{"compound": "SiHCl3(ads) on Si0.5Ge0.5(100)-(2×1)-Cl, with two Cl per dimer, one on each atom", "system": "adsorbed without dissociation, 0.82/nm²", "method": "r2SCAN+rVV10", "remark": "not checked against measurements; one random arrangement of the alloy", "adsorption energy, defined as E(adsorbate/surface) − E(surface) − E(free adsorbate) [eV]": -0.28}
{"compound": "amorphous InGaZnO4 with 6.9 OH per nm²", "system": "reaction O-H* + O-Hf(NMe2)3* → (O)2Hf(NMe2)2* + HNMe2 (later ligand exchange; following O-H* + Hf(NMe2)4 → O-Hf(NMe2)3* + HNMe2; the grafted Hf is bonded to one O and one OH of the surface), 1.16 nm² cell", "method": "r2SCAN+rVV10", "remark": "one patch of a glass that a learned potential made", "zero-point correction to the activation barrier (from an intermediate) [eV]": 0.01}
{"compound": "pristine TiN(100)", "system": "reaction [C2H6N]* + Ru(PhEt)(Et-chd) → [C2H6N]Ru(PhEt)* + Et-chd (Ru(PhEt)(Et-chd) = (1-ethyl-1,4-cyclohexadiene)(ethylbenzene)ruthenium) at a full inhibitor layer of bis(dimethylamino)dimethylsilane (bound by SiMe2(NMe2)2 → SiC4H12N* + C2H6N*; 1.1 per nm²), less one molecule per cell,, 10 Pa gas pressure, 1.78 nm² cell", "method": "transition-state theory on optB88-vdW//r2SCAN+rVV10", "remark": "not checked against measurements; from a constrained structure, not a true saddle; its electronic state is in doubt; with estimated vibrations", "lg(k/s⁻¹) for the reaction starting from the adsorbed state, 250 °C": -22.5}
{"compound": "clean Cu(111) surface", "system": "reaction MeSO3H → O3SMe* + H* (by O-H scission; MeSO3H = methanesulfonic acid), A = 0.88 nm² per cell", "method": "r2SCAN+rVV10", "transition-state Bader charge of the reacting Cu atom [e]": -0.02, "transition-state Bader charge of the reacting O atom [e]": -1.29, "transition-state Bader charge of the reacting H atom [e]": 0.23}